DFT results

When Ca on Ga's site next to Mn on Ga's site in wurtzite GaN (P63mc) (charge +1, spin 1, about Cs symmetry, nucleus: Ga with 4 N at 1.92 to 2.03 Å, 3.2 Å from the atom with the most spin, mean of 2 alike) is calculated with DD-PBE0 on HSE06 geometries, the quadrupole coupling eQVzz/h of ⁶⁹Ga is 25.7 MHz and the net spin on the atom (in its Voronoi cell) is 0.008 electrons.
When the zinc–chlorine complex (Zn<sub>Ga</sub>–Cl<sub>O</sub>) in β-gallium sesquioxide (#12) (charge +1, spin 1/2, on the Ga site with 4 O at a mean 1.84 Å and the O site with 3 Ga at a mean 1.91 Å, about C1 symmetry, nucleus: Ga with 4 O at 1.81 to 1.89 Å, 3.26 Å from the atom with the most spin) is calculated with DD-PBE0 on HSE06 geometries (remark: the sign means little, as η is near 1), the quadrupole coupling eQVzz/h of ⁶⁹Ga is -26.0 MHz.